{"formula": "fluorinated (001) surface of monoclinic HfO2 with a bridging F coverage of 7.6 nm⁻²", "case": "surface Hf atom (bonded to 4 O and 2 F, and to O of the adsorbate; 1.1 Å below the adsorbate-free surface's top heavy atom) beside intact adsorbed N2O, θ = 0.95 nm⁻²", "xc": "r2SCAN+rVV10", "remark": "one of several forms of this termination; the surface is metastable, as it has a lower form", "minimum Hf–O bond length [Å]": 1.93, "distance from Hf to its farthest bonded O neighbor [Å]": 2.20, "minimum Hf–F bond length [Å]": 2.10, "distance from Hf to its farthest bonded F neighbor [Å]": 2.16, "Hf(surface)-O(adsorbate) bond distance [Å]": 2.46}